First-principles data

* CoTa3B5 (P-62c), (30-34)-oriented surface, nonmagnetic calculation: DFT (r2SCAN) specific surface energy 3.0 J m-2
* PtCoFeMn (F-43m), (110)-oriented surface: DFT (r2SCAN) specific surface energy 2.0 J m-2